| Formula | Space group | Functional | Remark | Result |
|---|---|---|---|---|
| CoMoI5 | #12 | r²SCAN+U+rVV10 | - | largest atomic moment 2.60 μB; magnetisation 0.00 T; lead of parallel spins over the best other order -16 meV per magnetic atom |
| RbMnCrS2 | #66 | r²SCAN | - | largest atomic moment 3.85 μB; magnetisation 0.00 T |
| KGaRuO4 | #5 | GGA-PBE | - | largest atomic moment 0.91 μB; magnetisation 0.00 T; lead of parallel spins over the best other order -12.9 meV per magnetic atom |
| CsFeO4 | #2 | r²SCAN+U | the magnetic order is undecided | largest atomic moment 3.95 μB; magnetisation 0.00 T; lead of parallel spins over the best other order -30 meV per magnetic atom |
| Na2Mn5O10 | C2/m | r²SCAN+U | - | largest atomic moment 3.34 μB; magnetisation 1.04 T; lead of parallel spins over the best other order 5 meV per magnetic atom |
| EuTc5H4 | #65 | r²SCAN | - | largest atomic moment 6.50 μB; magnetisation 0.60 T; size of the spin polarisation at Fermi level 15 %; lead of parallel spins over the best other order 12 meV per magnetic atom |
| FeCoBeP | P4/nmm | GGA-PBE | - | largest atomic moment 0.27 μB; magnetisation 0.07 T; size of the spin polarisation at Fermi level 31 %; lead of parallel spins over the best other order -0.2 meV per magnetic atom |
| FeMoF6 | #148 | r²SCAN+U | - | largest atomic moment 4.07 μB; magnetisation 0.22 T; lead of parallel spins over the best other order -87 meV per magnetic atom |